Simulation summary

| Compound | Symmetry | System | Method | Remark | ΔE_sub [eV] |
|---|---|---|---|---|---|
| monoclinic In₄Ga₄SeTe₇ | Pm, no. 6 | Al_Ga (site 2 of 4), 1 in every 8 substituted | SevenNet-l3i5 (machine-learned potential) | doubtful: it includes the strain energy of another functional's geometry | -0.1 |
| monoclinic Ga₂NAs | Pm, no. 6 | P_N (site 3 of 3), 1 in every 6 substituted | HSE06 hybrid DFT | doubtful: it includes the strain energy of another functional's geometry | -1.1 |
| monoclinic NbTe₄ (niobium tetratelluride) | C2/c, no. 15 | Bi_Nb, 1 in every 6 substituted | r2SCAN meta-GGA | doubtful: it includes the strain energy of another functional's geometry | 2.6 |
| L10 CoPt | P4/mmm, no. 123 | Mn_Pt, 1 in every 16 substituted | DFT (PBEsol) | - | 0.3 |
| Rb2Cu2TiS4 | P42/mcm | Hg substituting for Cu, 1 in 8 | r²SCAN+rVV10 | - | 2.1 |
| 1T-palladium ditelluride | - | In_Pd, 1 in every 9 substituted | r²SCAN+rVV10 | - | 0.8 |
| B20 PtAl | P213 | Si substituting for Al, 1 in 16 | PET-OMat-S (machine-learned potential) | - | 1.0 |
| zinc-blende gallium nitride | F-43m, no. 216 | Ag_Ga, 1 in every 16 substituted | r2SCAN meta-GGA | - | 6.0 |
| Hf6CuGa2 | P-62m | Si substituting for Ga, 1 in 6 | r2SCAN meta-GGA | doubtful | -0.6 |
| orthorhombic CdZnO₂ | Cmmm, no. 65 | In_Cd, 1 in every 8 substituted | DFT (PBEsol) | - | -0.9 |
| tetragonal Ni₃Fe | P4/mmm, no. 123 | Li_Ni (next to 12 Ni), 1 in every 24 substituted | SevenNet-0 (machine-learned potential) | - | -0.3 |
| cubic Rb₂AgFeF₆ | Fm-3m, no. 225 | Hg_Ag, 1 in every 4 substituted | DFT (PBEsol) | not the ground state; doubtful | 0.4 |
| trigonal Cu₂Al₃ | P-3m1, no. 164 | Ni_Cu, 1 in every 12 substituted | DFT (PBEsol) | - | -1.4 |
| orthorhombic Nb₁₃Rh₃ | Amm2, no. 38 | Pd_Rh (next to 11 Nb and 3 Rh), 1 in every 6 substituted | r²SCAN+D3(BJ)-ATM | - | 0.5 |
| tetragonal CsRbNa₂S₂ | P4mm, no. 99 | Pb_Na, 1 in every 8 substituted | mBEEF | doubtful: it includes the strain energy of another functional's geometry | 3.1 |
| CeSi2 | I41/amd | Al substituting for Si, 1 in 20 | PET-OMat-S (machine-learned potential) | - | 0.3 |